A Zn atom (bonded to 4 O; 3.66 Å from the defect) at interstitial H (charge -1; as a hydroxyl; nearest metals Ga at 2.6 Å, Ga at 2.6 Å, Zn at 3.1 Å, Zn at 3.1 Å and Zn at 3.2 Å) in InGaZnO4 (amorphous, quench rate = 3 K/ps) was studied in HSE06 on r2SCAN geometries (remark: such values missed their lab check; a learned potential made the glass; metals trap two of the electrons, and in HSE06 such forms are almost never as stable as charge +1; includes a lasting rearrangement of the glass), where its ⁶⁷Zn NMR quadrupolar coupling parameter C_Q equals 9.2 MHz.